First-principles data

Crystal & System & Method & Remark & Result \\
\hline
amorphous Si3N4 surface with 4.3 NH2 nm⁻² and 4.3 NH nm⁻² & reaction [C2H2N3]* + HfCl4 → Cl* + [C2H2N3]HfCl3 at a full inhibitor layer of 1,2,4-triazole (bound by triazole + NH2* → C2H2N3* + NH3; 3.4 per nm²), less one molecule per cell,, 1.16 nm² supercell & r2SCAN+rVV10 & not checked against measurements; its edge-sharing tetrahedra may be unusually reactive; one patch of a glass that a learned potential made; the slab has a lower form & reaction energy (from the separated reactants to the adsorbed products) -0.65 eV; reaction energy (from the separated reactants to the separated products) 0.14 eV \\
reaction Al(CH3CH(CH2)CH3)(CH3CH(CH3)O)* → Al(CH3CH(CH3)O)* + CH3CH(CH2)CH3* on Al-terminated γ-TiAl(110) & - & r2SCAN+rVV10//rev-vdW-DF2 & this method puts whole depositions too far uphill; the slab's lower magnetic state isn't used & reaction energy (each species adsorbed separately) 0.99 eV \\
reaction Ru(CH3)Cp(CO)2* + H* → RuCp(CO)2* + CH4* on Ru(0001) & - & rev-vdW-DF2 & this method puts whole depositions too far uphill & reaction energy (each species adsorbed separately) -0.73 eV \\
elementary step *SiFI → *SiF + *I on the Si/Ti-terminated (131) facet of TiSi2 (C54 structure, a < b < c) & - & rev-vdW-DF2 & not checked against measurements & reaction energy (each species adsorbed separately) -0.24 eV \\
SiH3OC(CH3)(CHC(CH3)(O))(ads) → SiH2OC(CH3)(CHC(CH3)(O))(ads) + H(ads) on NiSi2(111) (Si-terminated) & - & rev-vdW-DF2 & not checked against measurements; a lower, chelated state may have been missed & reaction energy (each species adsorbed separately) -0.60 eV \\
the reaction HCOO* → HCO* + O* on Co(0001) & - & rev-vdW-DF2 & not checked against measurements & reaction energy (each species adsorbed separately) 0.15 eV \\
SiOCN glass (H atomic fraction 11%, model stoichiometry Si40O40N18C10H14) & reaction Si-C + H2 → Si-H + H-C of one molecule with one Si-C bond, at one 1.99 Å bond picked for a low transition state, with the attacked Si bonded to 2 O, 1 N and 1 C, and the leaving C to 4 Si at angles of 101°, 109° and 119° to the bond & r2SCAN on r2SCAN+rVV10 geometries & the same calculation in r2SCAN+rVV10 missed its lab check on reaction energies; the glass is a bond-switching model & reaction energy (from the free gas and the empty glass, negative if favourable) -0.10 eV \\
reaction Co(iPr-amd)2* → Co(iPr-amd)* + iPr-amd* on Al/Co-terminated CoAl(110) & iPr-amd: N,N'-diisopropylacetamidinate & RPBE//rev-vdW-DF2 & this method puts whole depositions too far uphill; the program warned about an electronic state; may be bound too weakly, as this method favours another spin & reaction energy (each species adsorbed separately) -0.94 eV \\
surface reaction H2O(ads) + O(ads) → 2 OH(ads) on Si-terminated Mo5Si3(110) & - & RPBE//rev-vdW-DF2 & not checked against measurements & reaction energy (each species adsorbed separately) -0.38 eV \\
HCl* → Cl* + H* on hexagonal MoSi2(10-11) (Si-terminated) & - & RPBE//rev-vdW-DF2 & not checked against measurements & reaction energy (each species adsorbed separately) -1.17 eV \\
hydroxylated monoclinic ZrO2(-111), with 4.5 bridging OH per nm², carrying the product of O-H* + MoO2Cl2 → O-MoO2Cl* + HCl & reaction MoO2Cl* + H2 → (MoO2Cl·H2)* (with its H-H bond parted), 1.33 nm² supercell & rev-vdW-DF2//r2SCAN+rVV10 & not checked against measurements; a structure isn't fully relaxed; the precursor's own reaction is doubtful & reaction energy (from the separated reactants to the adsorbed products) 0.31 eV \\
otherwise clean InP(001)-2×4 with mixed dimers & reaction H* + H* → H2(g) (recombinative desorption) at the two atoms of one dimer (In-H and P-H), 2.77 nm² cell & HSE06-D3(BJ)//r2SCAN+rVV10 & not checked against measurements & reaction energy (to the separated products) 0.41 eV; reaction energy (to the adsorbed products, before desorption) 0.34 eV; desorption energy of the gaseous product 0.07 eV \\
H-covered Si(001)-(2×1) with unrebonded SB step edges, apart from the reacting sites & reaction AsH2* + H* → AsH* + H2(g) (elimination from an adsorbed fragment; the group's H leaves with the other site's H, and its As atom bonds to that site) at two neighbouring atoms of a step's edge (Si-AsH2 and Si-H), 4.73 nm² surface cell & HSE06-D3(BJ)//r2SCAN+rVV10 with a ωB97M-V cluster correction & not checked against measurements & reaction energy (to the separated products) 1.00 eV; reaction energy (to the adsorbed products, before desorption) 0.93 eV; desorption energy of the gaseous product 0.08 eV \\
the reaction HCl* → Cl* + H* on Si-terminated IrSi(011) (axes b < a < c) & - & RPBE//rev-vdW-DF2 & not checked against measurements & reaction energy (each species adsorbed separately) -1.32 eV \\
the reaction Ta(CH3O)2(NH3)* → Ta(CH3O)(NH3)* + CH3O* on N-terminated ε-TaN(10-11) & - & rev-vdW-DF2 & this method puts whole depositions too far uphill & reaction energy (each species adsorbed separately) -0.22 eV \\
breakdown of Rh(C2H5)F5 already adsorbed on rhodium (111) into RhF5* and C2H5* & - & optB88-vdW//rev-vdW-DF2 & this method puts whole depositions too far uphill & reaction energy (each species adsorbed separately) -0.34 eV \\